DFT results

* monoclinic LaCa2SbO6(001) surface (space group P21/c), 16.5 Å thin film: r2SCAN meta-GGA (remark: doubtful: the cells may differ in a second way, such as a distortion that only some of them made, so their differences needn't come from the stated change) electron affinity (EA) 1.00 eV
* trigonal HgCd2SSe2(11-20) surface (space group P3m1), 10.6 Å thin film: HISS electron affinity (EA) 4.33 eV